HSE06 run on Cs3Ag2I in P4/mmm finished: calculated smallest direct gap = 1.301 eV
r2SCAN run on rhombohedral RbLi2Bi in No. 160 finished: calculated smallest direct gap = 0.350 eV
r2SCAN run on wulfenite (PbMoO4) in I41/a, at 12 GPa finished: calculated smallest direct gap = 2.432 eV
HSE06 run on orthorhombic Cd2HgZnSe3S in No. 25, +1.2% (001) biaxial strain finished: calculated smallest direct gap = 1.156 eV, energy relative to the unstrained cell = 1.239 meV/atom, mean in-plane stress, positive in tension = 0.617 GPa